Simulation summary

formula, space group, case, functional, formation enthalpy [eV atom⁻¹], observed
SnZnSiO5, P-1, -, r2SCAN+rVV10, -2.27, -
LaTaCuSi, P4/nmm, -, r2SCAN, -0.25, -
TiAu2Si, Pmmm, -, r2SCAN, -0.33, -
AgCaTe2, C2, -, r2SCAN, -0.98, -
Rh6FeCu5O13, P-6m2, -, r2SCAN+U, -0.96, -
GaScN2, Pna21, non-spin-polarized, r2SCAN, -1.23, -
TiPtEuTe5, P21/m, -, r2SCAN, -0.91, -
ScMnInBi3, P4/nmm, -, r2SCAN+rVV10, -0.18, -
Mn2SnGe, Pmmn, -, r2SCAN, -0.06, -
Al2SiO5, Pbam, -, r2SCAN, -3.05, Al2SiO5 (phase not stated): formation enthalpy -619.5 kcal/mol (298 K)
ZnCO3·5H2O, P-1, -, r2SCAN+rVV10, -1.18, -
Ru3ScGe, P2/m, -, r2SCAN, -0.43, -
Cu3Co9O16, C222, -, r2SCAN+U, -1.15, -
AuSiNS, I4/mmm, -, r2SCAN+rVV10, -0.38, -
iron(II) molybdate, P-421m, -, r2SCAN+U, -1.85, FeMoO4 (phase not stated): formation enthalpy -1075 kJ/mol (298 K)
TiRuO4, P2/c, -, r2SCAN, -2.10, -